{"compound": "Al₅NiPt₃ (112̄0)", "space_group": "P3m1, no. 156", "system": "4.1 Å thick", "method": "GGA-PBEsol", "remark": "doubtful", "density of states within about 0.2 eV of the Fermi energy [states/eV per atom]": 0.561}
{"compound": "MgGeP₂ (magnesium germanium phosphide)", "space_group": "I4̄2d, no. 122", "system": "point defect Mn_Ge, substitution level 1/8", "method": "GGA-PBEsol", "remark": "doubtful", "computed largest eigenvalue gap in the neighborhood of the Fermi level [eV]": 0.335, "lab value": "undoped MgGeP2 (sphalerite, F-43m): band gap 2.0 eV"}